According to TASK, CIAs (space group Pmmn) (remark: doubtful) has a direction-averaged hole mass m$_{h}$ (harmonic mean) of 2.031 m₀. At the HSE06+D3(BJ) level, C$_{5}$H$_{10}$N$_{2}$O$_{5}$ (space group C2/c) (at 1.5 GPa) (remark: doubtful) shows a direction-averaged hole mass m$_{h}$ (harmonic mean) of 8.070 m₀. According to r2SCAN+D3(BJ), C22H10Cl4N2 (space group P-1) (at 1.5 GPa) (remark: doubtful) has a direction-averaged hole mass m$_{h}$ (harmonic mean) of 1.806 m₀. According to DFT-LDA, Zn$_{4}$SSe$_{3}$ (space group Pmm2) has a direction-averaged hole mass m$_{h}$ (harmonic mean) of 0.240 m₀.